{"compound": "amorphous multicomponent oxide with In, Ga and Zn cations in a mole ratio of 1:4:1", "system": "Ga atom (bonded to 4 O; 2.75 Å from the defect) at an O vacancy holding one H (charge +1; as H on metal; the missing O was bonded to 1 In, 1 Ga and 1 Zn; nearest metals Ga at 2.1 Å, Zn at 2.1 Å, In at 2.7 Å, Ga at 2.7 Å and Zn at 3.1 Å)", "method": "r²SCAN", "remark": "such values missed their lab check; a learned potential made the glass; the sign means little, as η is near 1", "⁷¹Ga quadrupole coupling constant (C_Q) [MHz]": -10.2, "electric-field-gradient (EFG) asymmetry η": 0.99}
{"compound": "amorphous Ga-Zn-O with Ga:Zn = 2:1", "system": "Ga atom (bonded to 4 O; 2.84 Å from the defect) at interstitial H (charge -1; as a hydroxyl; nearest metals Ga at 2.4 Å, Ga at 2.5 Å, Ga at 2.6 Å, Ga at 2.8 Å and Zn at 3.0 Å)", "method": "HSE06 on r2SCAN geometries", "remark": "such values missed their lab check; a learned potential made the glass; metals trap two of the electrons; includes a lasting rearrangement of the glass", "⁷¹Ga quadrupole coupling constant (C_Q) [MHz]": 17.5}
{"compound": "amorphous In-Ga-O with In:Ga = 1:5", "system": "Ga atom (bonded to 4 O; 3.36 Å from the defect) at an O vacancy (charge 0; the missing O was bonded to 3 Ga; nearest metals Ga at 1.4 Å, Ga at 1.6 Å, Ga at 2.8 Å, Ga at 3.2 Å and Ga at 3.4 Å)", "method": "HSE06 on r2SCAN geometries", "remark": "such values missed their lab check; a learned potential made the glass", "⁷¹Ga quadrupole coupling constant (C_Q) [MHz]": -14.5}
{"compound": "amorphous Ga-Zn oxide (Ga:Zn = 5:1)", "system": "Ga atom (bonded to 6 O; to 5 O without the defect; 2.80 Å from the defect) at interstitial H (charge -1; as a hydroxyl; nearest metals Zn at 2.5 Å, Ga at 2.5 Å, Ga at 2.6 Å, Ga at 2.6 Å and Ga at 2.8 Å)", "method": "HSE06 on r2SCAN geometries", "remark": "such values missed their lab check; a learned potential made the glass; metals trap two of the electrons", "⁷¹Ga quadrupole coupling constant (C_Q) [MHz]": 12.2}
{"compound": "amorphous In-Ga-O with In:Ga = 1:2", "system": "Ga atom (bonded to 4 O; 2.69 Å from the defect) at interstitial H (charge -1; as H on metal; nearest metals In at 1.8 Å, In at 2.0 Å, Ga at 2.7 Å, Ga at 2.9 Å and Ga at 3.0 Å)", "method": "HSE06 on r2SCAN geometries", "remark": "such values missed their lab check; a learned potential made the glass; usually not the lowest form at this charge", "⁷¹Ga quadrupole coupling constant (C_Q) [MHz]": -16.5}
{"compound": "am-Ga2O3", "system": "Ga atom (bonded to 4 O; 3.65 Å from the defect) at an O vacancy (charge 0; the missing O was bonded to 3 Ga; nearest metals Ga at 1.4 Å, Ga at 1.7 Å, Ga at 2.3 Å, Ga at 3.3 Å and Ga at 3.4 Å)", "method": "r²SCAN", "remark": "such values missed their lab check; a learned potential made the glass; includes a lasting rearrangement of the glass", "⁷¹Ga quadrupole coupling constant (C_Q) [MHz]": -13.7, "electric-field-gradient (EFG) asymmetry η": 0.89}